First-principles data

Formula & System & Functional & Remark & Maximum uphill energy along the full pathway through desorption, from any state to any later one [eV] \\
\hline
Cl-covered Si(001)-2×1 & reaction PH3(g) + Cl* → PH2* + HCl(g) (exchange with a surface group; the two bonds swap partners) at a surface Si atom, 2.36 nm² cell & rev-vdW-DF2//r2SCAN+rVV10 & not checked against measurements; includes a rearrangement after desorption & 0.92 \\